[r2SCAN+rVV10] EtSH adsorbed on fluorinated monoclinic HfO2(001), with 7.6 bridging F per nm², 0.95 intact molecules per nm² (remark: one of several forms of this termination; the surface is metastable, as it has a lower form): net Bader charge on the adsorbate = 0.12 e, vacuum level shift on adsorption = -0.65 eV
[r2SCAN+rVV10//rev-vdW-DF2] CHCN* → CH* + CN* on N/Ti-terminated TiN(100) (remark: the same calculation in rev-vdW-DF2 missed its lab check): activation barrier from the adsorbed reactant = 2.39 eV
[rev-vdW-DF2 on r2SCAN+rVV10 geometries] non-crystalline SiO₂ with 1 mol of OH per 6 mol of Si (simulation cell Si₃₆O₇₅H₆), reaction Si-O + H2 → Si-H + H-O of one molecule with one Si-O bond, scission of a representative 1.62 Å bond, with 4 O around the attacked silicon and 2 Si subtending 131° at the leaving oxygen (remark: the same calculation in r2SCAN+rVV10 missed its lab check on reaction energies; the glass is a bond-switching model): reaction energy (from the free gas and the empty glass, negative if favourable) = 1.21 eV
[HSE06 ΔSCF on r2SCAN+rVV10 geometries] CH₃-functionalized a-SiO₂ with 4.1 Si-CH₃ sites per nm², C atom (in C2H4; bonded to 2 H and C, and to Si of the surface) of reacted C2H4 (turned into C3H7 (with CH3 from the slab, on Si)), adsorbate coverage of 0.69 per nm² (remark: its lab check passed, but had no case like this; one small patch, and a learned potential made the glass; other products may be lower): core-level C 1s binding energy (from the vacuum level of the adsorbate-free surface, calibrated to one measured line) = 289.40 eV
[RPBE ΔSCF on r2SCAN+rVV10 geometries] bare, unpassivated (110) RuAl, C atom (bonded to 3 H and C) of intact adsorbed HNEtMe, adsorbate coverage of 1.00 per nm² (remark: its lab check passed, but had no case like this): core-level C 1s binding energy (from the Fermi level, calibrated to one measured line) = 284.89 eV
[HSE06 on r2SCAN geometries] a-InGaZnO₄ obtained at a quenching rate of 270 K ps⁻¹, In atom (neighbours O at 2.08, 2.11, 2.14, 2.15 and 2.17 Å; nearest metal Zn at 2.84 Å; 5.93 Å from the defect) at an O vacancy holding one H (charge 0; as H on metal; the missing O was bonded to 2 In and 1 Ga; nearest metals Ga at 1.7 Å, In at 2.3 Å, In at 3.3 Å, Ga at 3.5 Å and Zn at 3.7 Å) (remark: not checked against measurements; a learned potential made the glass; this method's Ga and In couplings were 30 to 70% too small in two measured radicals; the isotropic part lacks core polarization; this form is never the stable one in HSE06): isotropic ¹¹⁵In hyperfine coupling = 45.9 MHz, principal ¹¹⁵In hyperfine value (smallest in size) = 45.4 MHz, principal ¹¹⁵In hyperfine value (middle in size) = 45.7 MHz, principal ¹¹⁵In hyperfine value (largest in size) = 46.7 MHz
[ωB97X-D3(BJ)] gaseous HfF3, name: hafnium trifluoride: Hirshfeld charge on the Hf atom = 0.85 e, Hirshfeld charge on each F atom = -0.28 e, Hirshfeld spin population on the Hf atom = 0.97, Hirshfeld spin population on each F atom = 0.01
[a mean-field microkinetic model on rev-vdW-DF2 (worse than guessing on published processes)] thermal ALD of CuAl2 on Al-terminated θ-CuAl2(001) from Cu(hfac)(vtms), then Al(CH3)3, doses: 10 Pa for 2 s then 100 Pa for 10 s, with 5 s purges, hfac: hexafluoroacetylacetonate, vtms: vinyltrimethylsilane, SiC5H12 (remark: this model missed its lab check; the model has no sink for the precursor's carbon, so any that stays limits growth; saturation is unsure, as dense layers rebuild the surface; the cycles deposit an excess of the co-reactant's metal, with solid C favoured; the co-reactant alone keeps depositing its own metal): net Al growth per cycle (400 °C) = 3.6 atoms/nm², net Cu growth per cycle (400 °C) = 0.00 atoms/nm²